Simulation summary

1. tetragonal ZrTi4N4 (I4/m), ε_biax = -4.5% in the (001) plane, all other strains zero: hybrid DFT (HSE06) average DOS within approximately ±0.2 eV of the Fermi level 0.375 states/eV per atom, total energy per atom referenced to zero strain 96.07 meV/atom, mean biaxial stress (tension positive) -35.36 GPa
2. MgLaPdSi2 (I-4m2): HSE12+SOC average DOS within approximately ±0.2 eV of the Fermi level 0.192 states/eV per atom
3. BaAg2PtAu (I4mm), on the lattice of BaMg2PtAu: DFT (r2SCAN) average DOS within approximately ±0.2 eV of the Fermi level 0.332 states/eV per atom, direction-averaged ω_p 4.292 eV, Drude ħω_p (ab-plane component) 3.879 eV, Drude plasma energy ħω_p along the c axis 5.017 eV, directionally averaged resistivity–mean free path product 19.75 10⁻¹⁶ Ω m², ρ_0λ within the basal plane 24.65 10⁻¹⁶ Ω m²
4. hexagonal Ga2Pt4HfY (P-6m2): DFT (r2SCAN) average DOS within approximately ±0.2 eV of the Fermi level 0.453 states/eV per atom